Simulation summary

crystal, case, method, remark, "EB(Hf 4f7/2) (adsorbate-free surface E_vac = 0, calibrated to one experimental line) [eV]"
hydroxylated (-111) facet of m-HfO2 bearing 2.3 terminal and 2.3 bridging OH groups plus 2.3 adsorbed H2O per nm², "surface Hf atom (bonded to 6 O, and to O of the adsorbate; 1.9 Å below the adsorbate-free surface's top heavy atom) beside reacted hexafluoroacetylacetone (enol) (split into C5HF6O2 (on Hf) and H (on O)), adsorbed at an areal density of 0.76/nm²", HSE06 ΔSCF on r²SCAN+rVV10 geometries, "its lab check passed, but had no case like this; its calibration, in a metal, may not carry over; other products may be lower; less sure for a transition metal in a compound", 21.36